DFT results

Compound & Case & Functional & Remark & Ferroelectric switching barrier [meV per formula unit] \\
\hline
wz-GaN with a cation-site Sc concentration of 41.7% & biaxially strained (+1%) (0001) film, single Ga$_{28}$Sc$_{20}$N$_{48}$ SQS, coherent polarization reversal through the layered hexagonal phase & HSE06 on r2SCAN+rVV10 geometries & not checked against measurements & 214.9 \\
polar orthorhombic HfO$_2$ with both Si substitution (6.25% of cation sites) and uncompensated O-site vacancies (1.56% of O sites) & mechanically free, single SQS configuration Hf$_{30}$Si$_2$O$_{63}$, uniform polarization flip, spacer layers turn polar and polar layers turn into spacers & HSE06 on r2SCAN+rVV10 geometries & not checked against measurements; may be too low, as this method's own top may lie elsewhere; another path to the same state is lower & 26.8 \\